{"formula": "full-Heusler MnIr2Si", "xc": "HSE06", "calculated band gap E_g [eV]": 0.0}
{"formula": "Ru2Al3", "sg": "I4/mmm", "xc": "WC", "calculated band gap E_g [eV]": 0.0}
{"formula": "titanium tin nitride Ti3SnN", "sg": "Cmcm, orthorhombic", "xc": "HISS", "calculated band gap E_g [eV]": 0.0}
{"formula": "1T-PtS2", "sg": "P-3m1", "case": "+1% biaxial strain in the (10-10) plane", "xc": "HSE06+D3", "calculated band gap E_g [eV]": 1.4, "measured": "unstrained PtS2 (P-3m1): band gap 0.95 eV (layer-type structure)"}
{"formula": "lithium copper fluoride LiCu2F4", "sg": "Fd-3m, cubic", "xc": "WC", "calculated band gap E_g [eV]": 0.0}
{"formula": "tetragonal perovskite KNbO3", "case": "+2% biaxial strain parallel to (110), zero out-of-plane strain", "xc": "HSE06", "calculated band gap E_g [eV]": 2.9}
{"formula": "strontium zinc oxide SrZn2O3", "sg": "Immm, orthorhombic", "xc": "HSE06", "calculated band gap E_g [eV]": 3.0}
{"formula": "Po3AsP", "sg": "P2/c, monoclinic", "case": "biaxially strained by +0.75% in the (100) plane", "xc": "SCAN+rVV10", "calculated band gap E_g [eV]": 0.0}
{"formula": "Sn4Pb2STe5", "sg": "P3m1, trigonal", "case": "uniaxial strain ε = -3% along [11-20]", "xc": "r2SCAN", "remark": "doubtful: the cells may differ in a second way, such as a distortion that only some of them made, so their differences needn't come from the stated change", "calculated band gap E_g [eV]": 0.3}
{"formula": "sodium magnesium scandium iodide NaMgScI6", "sg": "P312, trigonal", "xc": "HSE06", "calculated band gap E_g [eV]": 3.4}
{"formula": "C8H8N18O8", "sg": "P-1, triclinic", "case": "biaxially strained by +2% in the (001) plane", "xc": "LDA", "calculated band gap E_g [eV]": 1.6}
{"formula": "Pb4SnSe3Te2", "sg": "R3m", "case": "+1.5% biaxial strain in the (11-20) plane", "xc": "LDA", "remark": "doubtful: the cells may differ in a second way, such as a distortion that only some of them made, so their differences needn't come from the stated change", "calculated band gap E_g [eV]": 0.4}